According to HSE06 ΔSCF on r2SCAN geometries, hafnium-site copper (Cu_Hf) in hafnon (hafnium silicate) (charge -3, atom: Si with 4 O at 1.59 to 1.65 Å, 3.0 Å from the defect) (remark: such values missed their lab check; the frozen core may make Si's shifts 10 to 20% too large) has a Si 2p core-level shift relative to the perfect crystal of -1.38 eV. At the HSE06 ΔSCF level, a Si atom (bonded to 3 C at 1.84 to 1.85 Å and 1 F at 1.84 Å; bonded to the added F; 0.9 Å into the 4H-SiC from the interface at the Si face (0001) of 4H-SiC) at an O vacancy with added F (charge +1; 0.9 Å into the amorphous SiO2 from the interface at the Si face (0001) of 4H-SiC) in a stack of SiO2 on the polar faces of 4H-SiC (remark: atoms' shifts narrowly missed their lab check; one small model of the interface; the frozen core made Si's shifts 12% too large in test molecules) shows a Si 2p BE shift vs. the same atom without the defect of 1.33 eV.